First-principles data

amorphous Al2O3 with 7.2 F per nm², surface Al atom (bonded to 2 F and O, and to Cl of the adsorbate; 0.2 Å above the adsorbate-free surface's top heavy atom) beside reacted SiHCl3 (split into Cl2HSi (on O) and Cl (on Al)), coverage 0.90 per nm² by r2SCAN on r2SCAN+rVV10 geometries (remark: one small patch, and a learned potential made the glass; the surface is metastable, as it has a lower form; other products may be lower) → Q_Bader of Al (ground state) 2.47 e, Al Bader charge (core-hole state, incl. hole charge) 2.88 e
SiO2 on Si(111) (model 2), O atom (bonded to 2 Si at 1.60 to 1.62 Å with an angle of 161°; 4.1 Å from the defect's centre; 1.9 Å into the amorphous SiO2 from the interface) at a Si dangling bond (backed by three Si, a centre of the Pb family) (charge 0; spin moment 1 μB; 1.1 Å into the Si from the interface) in a stack by PBEsol ΔSCF on HSE06 geometries (remark: atoms' shifts narrowly missed their lab check; one small model of the interface) → initial-state component of the O 1s CLS vs. the same atom in the defect-free cell 0.00 eV, final-state (screening) contribution to the O 1s binding energy shift relative to the same atom in the defect-free structure -0.02 eV
hydrogen loss from adsorbed CH3C(CH3)NC(CH2)NCH(CH2)CH2 (CH3C(CH3)NC(CH2)NCH(CH2)CH2* → CH3C(CH2)NC(CH2)NCH(CH2)CH2* + H*) on the Ni/Si-terminated NiSi(010) slab with bulk axes b < a < c by optB88-vdW//rev-vdW-DF2 (remark: the same calculation in rev-vdW-DF2 missed its lab check) → forward barrier Ea,fwd, referenced to the adsorbed reactant 0.59 eV
HfO2:Se in the polar Pca21 orthorhombic phase, 3.12% anion-site substitution, stress-free, Hf32O62Se2 cell by LDA (remark: not checked against measurements) → K_VRH 223 GPa, VRH shear modulus 96 GPa
bixbyite yttrium sesquioxide, (Si_{Y}–F_{O}) defect complex, in its lowest form at each charge by HSE06 (remark: the supercell may bias an open shell's anisotropy; not checked against measurements) → lowest principal value of the defect elastic dipole, q = -1, Fermi energy at the valence-band maximum (expansion positive) -0.1 eV, P2 (principal elastic dipole components ordered P1 ≤ P2 ≤ P3, positive = expansive), q = -1, EF = E_VBM 6.7 eV, P1 in the -1 charge state for EF = Ev (elastic dipole principal values ordered P1 ≥ P2 ≥ P3, positive for dilatation of the crystal) 11.1 eV
reaction Rh(CH2CHCHCH2)(Cp)* + O* → Rh(CH2CHCHCH2)* + cyclo[CH(O)CHCHCHCH]* on Rh(211) by RPBE//rev-vdW-DF2 (remark: the path may rise further; a much lower path may exist; only an estimate, as no saddle converged) → activation barrier from reactants adsorbed at infinite separation 3.06 eV
a-Ta2O5 surface with OH coverage of 4.7 nm⁻², etch step HF(g) → F (on 1 Ta) + H (on 1 OH) (HF splitting its H-F bond, starting over Ta and O), 1.27 nm² cell by r2SCAN+rVV10 (remark: one patch of a glass that a learned potential made; the surface is metastable, as it has a lower form) → calculated gap between the highest occupied and lowest unoccupied levels of the thin slab before reaction, including surface states 3.73 eV, calculated electronic band gap of the thin slab in the transition structure, with surface states included 3.73 eV, calculated band gap of the thin slab with adsorbed products, including surface states 3.73 eV
O vacancy with added N near the amorphous HfO2/amorphous SiO2 interface, 2.0 Å into the amorphous HfO2 from interface 1 by r²SCAN (remark: one site in one model; a nearby site is lower; a lower state of another sort isn't counted; not checked against measurements) → binding energy of N relative to a free N atom (positive if bound), charge state +1 before and after binding 4.07 eV
H-covered AlN(0001) surface, reaction SiH2Cl2(g) + H* → SiH2Cl* + HCl(g) (exchange with a surface group; the molecule's Si atom gives one of its own H atoms to the leaving group, and takes the surface's) at a surface Al atom, H on three top atoms in four, 1.00 nm² cell by HSE06-D3(BJ)//r2SCAN+rVV10 (remark: not checked against measurements; other bonds change too) → reaction energy after byproduct desorption, relative to the separated reactants -1.01 eV
clean C54-TiSi2(001), F atom (bonded to C, and to Ti of the surface) of intact adsorbed CH3F, coverage 0.64 per nm² by r2SCAN ΔSCF on r2SCAN+rVV10 geometries (remark: not checked against measurements; the thin slab distorts; the surface is metastable, as it has a lower form) → F 1s binding energy shift relative to F bonded to C in gas-phase CH3F (work function of the adsorbate-free surface added) -1.26 eV, F 1s BE shift, initial-state part (adsorbate-free surface WF added, reference: F bonded to C in gas-phase CH3F) 2.06 eV, F 1s BE shift due to final-state effects, referenced to F bound to C in CH3F vapor (WF of the adsorbate-free surface added to the BE) -3.32 eV
In-As bond breaking by OH⁻(aq) in InAs modeled as an In(OH)2(H2O)-AsH2 cluster, 2 further explicit waters, etchant at 1 mol/L, an alternative to the lowest path found, hydrolysis by ωB97M-V/SMD//B3LYP-D4 (remark: this method missed its lab check; a structure keeps a stray imaginary mode; the vibrations don't confirm a saddle; the metal has fewer neighbors than in many solids, so may react far more easily than its film; the metal may hold too few waters; ωB97M-V's barriers on metals are below measured ones) → Gibbs free energy barrier at 25 °C (largest rise from the reactants or any preceding minimum) 132.5 kJ/mol
W-for-Al substitution at the coincidence-type interphase boundary between (110)-oriented NiAl and (0001)-oriented Ru, one solute atom per 0.93 nm², matched at 8:15 surface cells, rotated by 30°, Ru strained by -0.2% and -2.2% by RPBE (remark: the same calculation in r2SCAN missed its lab check; an idealized interface, with no sites tried inside the Ru; the conductor would break within itself first) → Rice-Wang change in work of separation per solute atom, solute on the Ru fracture surface (negative if embrittling) 2.14 eV
the reactant complex of the gas-phase ligand exchange TaH3I2 + BH3 → TaH4I + BH2I, singlet by ωB97M-V//ωB97X-D3(BJ) (remark: not checked against measurements) → H − H(separated reactants) at 298 K -199.1 kJ/mol
first transition state in the aqueous cleavage of the Si-Si bond of Si(NH2)3-SiH3 (a cluster model of silicon-rich nitride) by OH⁻, 3 further explicit waters, etchant at 1 mol/L, associative path; at this point: Si-O forms by B3LYP-D4/C-PCM → d(Si–Si) for the bond to the leaving group 2.337 angstrom, imaginary frequency magnitude 99 1/cm, interatomic distance r(Si-O) for the developing bond 2.496 angstrom, angle between the incoming and leaving groups at the reaction center 75 °
the reaction HCOOH* → HCOO* + H* on Ru(0001) precovered with 1.3 chd per nm², 1.59 nm² cell, chd: 1,3-cyclohexadiene by r2SCAN+rVV10//rev-vdW-DF2 (remark: not checked against measurements; the search may have missed a lower arrangement of the layer) → ΔE_rxn (species adsorbed separately) -1.38 eV
amorphous Si3N4 surface terminated with 4.3 NH2 and 4.3 NH per nm², etch step (*N)2(*NH)SiF + HCl(g) → (*N)(*NH)SiClF + *NH (HCl breaking the Si-N back bond (to *N)), at the Si that starts bonded to F at 1.61, N at 1.70, N at 1.78 and N at 1.82 Å, whose 1.78 Å bond breaks, 1.16 nm² cell by r2SCAN+rVV10 (remark: a proton is already shared or passed in the adsorbed state; one patch of a glass that a learned potential made; one site of one small amorphous model; the saddle covers only part of the step; the surface is metastable, as it has a lower form) → ZPE correction to Ea (adsorbed state → TS) -0.03 eV